Computed values

1. Chevrel-phase BaMo$_6$Se$_8$: r2SCAN meta-GGA mass density 6.61 g/cc, energy relative to competing phases 8 meV/atom, crystal binding energy relative to isolated atoms 4.60 eV atom⁻¹, Fermi-level density of states 0.54 per eV per atom
2. NiFeS$_4$ (P2$_1$/c), double counting: following, bands: r2scan, kelvin: 600: r2SCAN+DMFT at 600 K, paramagnetic E$_g$ (DMFT, paramagnetic) 0.0 eV, maximum persistent local moment μ$_{loc}$ (one Cartesian component, paramagnetic DMFT) 0.74 μB, largest equal-time local moment ⟨m_z²⟩^(1/2) from dynamical mean-field theory (DMFT) 1.32 μB
3. CaY$_2$O$_4$ (Pnma), (001)-oriented surface: r2SCAN meta-GGA VBM depth below vacuum 6.03 eV
4. anorpiment (diarsenic trisulfide): r2SCAN+rVV10 mass density 3.31 g/cc, energy relative to competing phases 6 meV/atom, crystal binding energy relative to isolated atoms 3.24 eV atom⁻¹; vs measured: As2S3 (phase not stated): density 3.48 g/cm³ (specific gravity relative to water), cohesive energy 3.32 eV per atom (heats of formation)
5. β-Si3N4 (P63/m): diffusion Monte Carlo on cohesion (with LDA's fixed nodes, against r2SCAN+rVV10) change in cohesive energy on going from DFT to diffusion QMC -0.06 eV atom⁻¹
6. ordered InAs$_{0.25}$P$_{0.75}$ (Amm2): HSE06 hybrid DFT K$_{HSE06}$ 66.3 GPa, shear modulus (HSE06) 34 GPa, HSE06 Young's modulus 87 GPa
7. Ti$_6$AuIn (Pm$\bar{3}$): r2SCAN meta-GGA net spin moment 0.00 μB per atom
8. TiP (I41md), no spin: r2SCAN meta-GGA compression modulus 143 GPa
9. Ca$_2$Co$_2$Cl (P6$_3$/mmc): r2SCAN meta-GGA V/N 21.1 A^3/atom
10. ScZr$_2$N (Cmmm): GGA-PBEsol modulus of rigidity (G) 40 GPa, Young's modulus 106 GPa
11. ZrTaN (P4/nmm): r2SCAN meta-GGA compression modulus 225 GPa
12. Mg2ZnS3 (Cc): derived from G0W0@HSE06 band gap increase from HSE06 to G0W0 0.94 eV
13. Mg$_3$Te$_2$Se (Cc): diffusion Monte Carlo on cohesion (with LDA's fixed nodes) atomisation energy per atom calculated with diffusion QMC 3.27 eV atom⁻¹
14. CsErZnTe$_3$ (Cmcm): HSE06+D3 E$_f$ -1.27 eV atom⁻¹
15. Pd5Au2Sn (I4/mmm), (116) surface: r2SCAN meta-GGA specific surface energy 1.41 J/m²
16. Fe3Pt (Fm-3m): r2SCAN meta-GGA net spin moment 2.35 μB per atom; vs measured: Fe3Pt (Cu3Au type, Pm-3m): saturation moment per atom 2.24 μB (0 K, ordered state)